First-principles data

We ran DFT (r2SCAN) on Gd16 O25 in R3 and found that its computed bandgap is 0.0 eV.